First-principles data

When FePdSb in P4/nmm, No. 129 (↑↓↑↓ spin order) is calculated with hybrid DFT (HSE06), the electronic DOS in a window of about ±0.4 eV centered on the Fermi energy is 0.326 states/eV per atom and the maximum atom-resolved spin moment is 3.222 Bohr magnetons.
When RuFeNi₄ in Pmmm, No. 47 is calculated with MACE-MPA-0 (machine-learned potential), the heat of formation is 0.02 eV per atom.